Calculations on Ge2Ga2Te5 (P-3m1) (biaxially strained by -0.5% in the (0001) plane) with rev-vdW-DF2 (remark: doubtful) yield an E_strained − E_unstrained of 0.496 meV/atom.

With PET-OMAD-S+D3(BJ) (machine-learned potential), we obtain for a sheet of InSe (+0.8% uniaxial strain along a shortest lattice vector) an E_strained − E_unstrained of 0.280 meV/atom and a uniaxial stress (tension positive) of 0.346 N/m.

Calculations on strontium stannate (Imma) (+3.6% [010] uniaxial strain) with PBEsol+D3(BJ) yield an E_strained − E_unstrained of 10.70 meV/atom and a tension-positive uniaxial stress of 6.911 GPa.

With SevenNet-0 (machine-learned potential), we obtain for Y3InS6 (Cmc2_1) (uniaxial strain ∥ [100]: -2.25%, transverse dimensions constant) an E_strained − E_unstrained of 4.155 meV/atom and a tension-positive uniaxial stress of -2.521 GPa.